Compound  Case  Method  Remark  r_min(projectile–Ge) over the trajectory [angstrom]  Maximum recoil energy E_r,max of Ge slab atoms [eV]
clean Ge(100)-p(2×2) with buckled dimers  one impact of a neutral 25 eV Ar atom, incident along the normal, aimed at a point 0.1 Å from the highest Ge atom, on a line that passes 0.10 Å from Ge at the top and 1.87 Å from Ge 1.6 Å below the top, slab at 0 K  r²SCAN molecular dynamics  one trajectory, not a mean  1.49  20.29